We ran transition-state theory on ωB97M-V//r2SCAN+rVV10 on the reaction Hf(NMe2)4 → HfC8H24N4(H)* (in which the surface's O-H bond parts, with what it took from the surface in brackets; Hf(NMe2)4 = tetrakis(dimethylamido)hafnium) at a full inhibitor layer of butyltrihydroxysilane (bound by Si(nBu)(OH)3 + OH* → SiC4H11O3* + H2O; 4.2 per nm²) on amorphous HfO2 with 6.7 OH/nm² (1.19 nm² cell, gas at 10 Pa) (remark: not checked against measurements; from a constrained structure, not a true saddle; one patch of a glass that a learned potential made; the reference layer relaxed to a lower form; the top may be a constrained point on the way into the layer; with estimated vibrations) and found that its base-10 logarithm of the unimolecular rate constant from the adsorbed state in s⁻¹ at 250 °C is 1.5.

We ran r2SCAN+rVV10 on the reaction SiMe2(nOct)(NMe2) → SiMe2(nOct)* + NMe2* (SiMe2(nOct)(NMe2) = (dimethylamino)dimethyl(octyl)silane) on clean TiN(100) surface (1.78 nm² cell) and found that its d_TS(Si–N) of the bond cleaved in the reaction is 1.96 angstrom and its minimum possible magnitude of the transition state's imaginary frequency is 176 cm-1.